Calculated properties

When Mg6VO8 (space group Fm-3m) is calculated with r²SCAN+U and HSE06, the strongest infrared line is 406 cm-1, the strongest infrared line's intensity is 5421 km/mol, the total infrared intensity is 10102 km/mol and the highest polar longitudinal frequency is 737 cm-1.

We ran DFT-r2SCAN on double perovskite ZrMgLa2O6 and found that its strongest infrared line is 155 cm-1, its strongest infrared line's intensity is 886 km/mol, its total infrared intensity is 9835 km/mol and its highest polar longitudinal frequency is 647 cm-1.

When 6H-silicon carbide is calculated with DFT-r2SCAN, the strongest infrared line is 800 cm-1, the strongest infrared line's intensity is 1694 km/mol, the total infrared intensity is 2584 km/mol and the highest polar longitudinal frequency is 978 cm-1. When SiC (3C, F-43m) is measured, the zone-centre LO phonon is 972 cm⁻¹ (bulk value).

We ran DFT-r2SCAN on half-Heusler ZrIrAs (space group F-43m) and found that its strongest infrared line is 220 cm-1, its strongest infrared line's intensity is 369 km/mol, its total infrared intensity is 701 km/mol and its highest polar longitudinal frequency is 238 cm-1.

When ε-silver vanadium oxide (space group C2/m) is calculated with DFT-r2SCAN, the strongest infrared line is 486 cm-1, the strongest infrared line's intensity is 7473 km/mol, the total infrared intensity is 25251 km/mol and the highest polar longitudinal frequency is 1016 cm-1.

When orthorhombic CuTmS2 (space group Pnma) is calculated with DFT-r2SCAN, the strongest infrared line is 194 cm-1, the strongest infrared line's intensity is 492 km/mol, the total infrared intensity is 1399 km/mol and the highest polar longitudinal frequency is 373 cm-1.

When monoclinic Cu2CaSr3O6 (space group Cm) is calculated with r²SCAN and HSE06, the strongest infrared line is 339 cm-1, the strongest infrared line's intensity is 1000 km/mol, the total infrared intensity is 6688 km/mol and the highest polar longitudinal frequency is 639 cm-1.

When orthorhombic ZrGd2O5 (space group Cmcm) is calculated with r²SCAN and HSE06, the strongest infrared line is 366 cm-1, the strongest infrared line's intensity is 2232 km/mol, the total infrared intensity is 8063 km/mol and the highest polar longitudinal frequency is 758 cm-1.

We ran r²SCAN+U and HSE06 on monoclinic VAlGa2O6 (space group C2/c) and found that its strongest infrared line is 631 cm-1, its strongest infrared line's intensity is 1100 km/mol, its total infrared intensity is 7350 km/mol and its highest polar longitudinal frequency is 827 cm-1.

When orthorhombic InScS3 (space group Cmc21) is calculated with r²SCAN+rVV10 and r²SCAN, the strongest infrared line is 251 cm-1, the strongest infrared line's intensity is 778 km/mol, the total infrared intensity is 2623 km/mol and the highest polar longitudinal frequency is 406 cm-1.

When triclinic SnMnLaCaO6 (space group P1) is calculated with r²SCAN+U and HSE06, the strongest infrared line is 591 cm-1, the strongest infrared line's intensity is 761 km/mol, the total infrared intensity is 8808 km/mol and the highest polar longitudinal frequency is 718 cm-1.

When triclinic Ca2BaGe3O9 (space group P-1) is calculated with DFT-r2SCAN, the strongest infrared line is 773 cm-1, the strongest infrared line's intensity is 1009 km/mol, the total infrared intensity is 8166 km/mol and the highest polar longitudinal frequency is 880 cm-1.

When monoclinic BeSiAsP (space group Cc) is calculated with DFT-r2SCAN, the strongest infrared line is 541 cm-1, the strongest infrared line's intensity is 291 km/mol, the total infrared intensity is 1093 km/mol and the highest polar longitudinal frequency is 596 cm-1.

We ran r²SCAN+U and HSE06 on Ba4MnTaO8 (space group Cmmm) and found that its strongest infrared line is 263 cm-1, its strongest infrared line's intensity is 2321 km/mol, its total infrared intensity is 13280 km/mol and its highest polar longitudinal frequency is 635 cm-1.

We ran DFT-r2SCAN on hexagonal BeLiKF4 (space group P63) and found that its strongest infrared line is 818 cm-1, its strongest infrared line's intensity is 861 km/mol, its total infrared intensity is 2083 km/mol and its highest polar longitudinal frequency is 905 cm-1.

We ran r²SCAN and HSE06 on monoclinic RhY2SrO6 (space group P21/c) and found that its strongest infrared line is 404 cm-1, its strongest infrared line's intensity is 1255 km/mol, its total infrared intensity is 9182 km/mol and its highest polar longitudinal frequency is 710 cm-1.

We ran DFT-r2SCAN on orthorhombic WNa2O2F4 (space group Pbcn) and found that its strongest infrared line is 900 cm-1, its strongest infrared line's intensity is 432 km/mol, its total infrared intensity is 2502 km/mol and its highest polar longitudinal frequency is 990 cm-1.

When tetragonal Zn5TeSe4 (space group I-4m2) is calculated with DFT-r2SCAN, the strongest infrared line is 200 cm-1, the strongest infrared line's intensity is 695 km/mol, the total infrared intensity is 1696 km/mol and the highest polar longitudinal frequency is 239 cm-1.

When ZnAlSbTe (space group R3m) is calculated with r²SCAN+rVV10 and r²SCAN, the strongest infrared line is 324 cm-1, the strongest infrared line's intensity is 334 km/mol, the total infrared intensity is 781 km/mol and the highest polar longitudinal frequency is 337 cm-1.

When holmium titanate pyrochlore is calculated with DFT-r2SCAN, the strongest infrared line is 369 cm-1, the strongest infrared line's intensity is 4905 km/mol, the total infrared intensity is 18870 km/mol and the highest polar longitudinal frequency is 728 cm-1.

When double perovskite TiZnGd2O6 is calculated with r²SCAN and HSE06, the strongest infrared line is 191 cm-1, the strongest infrared line's intensity is 1639 km/mol, the total infrared intensity is 11301 km/mol and the highest polar longitudinal frequency is 691 cm-1.

When monoclinic MnAgO2 (space group C2/m) is calculated with r²SCAN+U and HSE06, the strongest infrared line is 493 cm-1, the strongest infrared line's intensity is 1248 km/mol, the total infrared intensity is 2300 km/mol and the highest polar longitudinal frequency is 703 cm-1.

We ran r²SCAN+U and HSE06 on rhombohedral HfCoF6 (space group R-3) and found that its strongest infrared line is 495 cm-1, its strongest infrared line's intensity is 1163 km/mol, its total infrared intensity is 2486 km/mol and its highest polar longitudinal frequency is 618 cm-1.

We ran DFT-r2SCAN on CaIn2F8 (space group C2/m) and found that its strongest infrared line is 361 cm-1, its strongest infrared line's intensity is 493 km/mol, its total infrared intensity is 2643 km/mol and its highest polar longitudinal frequency is 628 cm-1.

When orthorhombic SbN2F5 (space group Immm) is calculated with r²SCAN+rVV10 and r²SCAN, the strongest infrared line is 499 cm-1, the strongest infrared line's intensity is 352 km/mol, the total infrared intensity is 1184 km/mol and the highest polar longitudinal frequency is 739 cm-1.

We ran r²SCAN and HSE06 on rhombohedral gadolinium oxide (space group R-3c) and found that its strongest infrared line is 262 cm-1, its strongest infrared line's intensity is 2162 km/mol, its total infrared intensity is 4506 km/mol and its highest polar longitudinal frequency is 595 cm-1.

We ran DFT-r2SCAN on Sr2BiScO6 (space group P21/c) and found that its strongest infrared line is 550 cm-1, its strongest infrared line's intensity is 1081 km/mol, its total infrared intensity is 9245 km/mol and its highest polar longitudinal frequency is 677 cm-1.

When monoclinic CoAg3F6 (space group P21/c) is calculated with r²SCAN+U and HSE06, the strongest infrared line is 435 cm-1, the strongest infrared line's intensity is 439 km/mol, the total infrared intensity is 2519 km/mol and the highest polar longitudinal frequency is 552 cm-1.

We ran DFT-r2SCAN on MgAl2S4 (space group Pnma) and found that its strongest infrared line is 302 cm-1, its strongest infrared line's intensity is 575 km/mol, its total infrared intensity is 3884 km/mol and its highest polar longitudinal frequency is 541 cm-1.

We ran r²SCAN+U on rhombohedral NiMgF6 (space group R-3) and found that its strongest infrared line is 643 cm-1, its strongest infrared line's intensity is 784 km/mol, its total infrared intensity is 2157 km/mol and its highest polar longitudinal frequency is 715 cm-1.

We ran r²SCAN+rVV10 and r²SCAN on monoclinic SmK2P2S7 (space group C2) and found that its strongest infrared line is 581 cm-1, its strongest infrared line's intensity is 638 km/mol, its total infrared intensity is 3311 km/mol and its highest polar longitudinal frequency is 648 cm-1.

We ran r²SCAN+rVV10 and r²SCAN on monoclinic indium(III) chloride (space group C2/m) and found that its strongest infrared line is 237 cm-1, its strongest infrared line's intensity is 119 km/mol, its total infrared intensity is 574 km/mol and its highest polar longitudinal frequency is 301 cm-1.